FeAuSb4 [P2/m]; r²SCAN; Fermi-level DOS including spin-orbit effects 0.33 per eV per atom
HfZrCo [Ima2]; r²SCAN; Fermi-level DOS including spin-orbit effects 0.76 per eV per atom; cohesive energy including spin-orbit coupling 5.60 eV/atom